DFT results

formula; system; theory; remark; quadrupole coupling C_Q of ¹⁷O [MHz]; field-gradient asymmetry η
InGaZnO4 in the amorphous phase; "O atom (bonded to 1 In and 3 Zn; 3.36 Å from the defect) at an O vacancy (charge +2; the missing O was bonded to 2 In and 2 Zn; nearest metals Zn at 2.2 Å, In at 2.4 Å, In at 2.4 Å, Ga at 3.0 Å and Zn at 3.5 Å)"; r2SCAN; "such values missed their lab check; a learned potential made the glass; includes a lasting rearrangement of the glass"; 4.24; 0.28